Simulation summary

With DFT (PBEsol), we obtain for orthorhombic LaO3Sc (+2% biaxial strain in the (001) plane) a harmonic average of the effective mass of holes over crystal directions of 1.549 m0, a strain energy of 7.952 meV/atom and an avg. in-plane stress (+ = tension) of 4.944 GPa.
Calculations on half-Heusler HfNiPb with WC (remark: doubtful: the gap is so narrow that the bands may be inverted) yield a harmonic average of the effective mass of holes over crystal directions of 0.463 m0.
With r2SCAN meta-GGA, we obtain for Mg2InVO6 in Cc (remark: doubtful) a harmonic average of the effective mass of holes over crystal directions of 2.443 m0.
Calculations on Bi2ClLuO4 in P4/mmm with DFT (PBE) yield a harmonic average of the effective mass of holes over crystal directions of 0.870 m0, a polycrystalline shear modulus in the Voigt-Reuss-Hill approximation of 34.71 GPa, a Young's modulus (Voigt–Reuss–Hill average) of 89.05 GPa, a stiffness matrix element C11 of 162.8 GPa and a stiffness matrix element C12 of 88.27 GPa.
With rev-vdW-DF2, we obtain for BN in Fmm2 (-1.2% uniaxial strain along [100]) a harmonic average of the effective mass of holes over crystal directions of 0.914 m0, a strain energy of 3.487 meV/atom and a uniaxial stress σ (positive in tension) of -10.27 GPa.
Calculations on AlGaMgO4 in R3m (at 9 GPa) with r2SCAN meta-GGA yield a harmonic average of the effective mass of holes over crystal directions of 1.157 m0.
Calculations on Al2InN3 in Cc (+1.5% biaxial strain in the (010) plane) with LAK (remark: doubtful) yield a harmonic average of the effective mass of holes over crystal directions of 0.847 m0.
Calculations on CaO6Sn2Sr in P4/mmm with DFT (PBE) (remark: doubtful) yield a harmonic average of the effective mass of holes over crystal directions of 1.039 m0.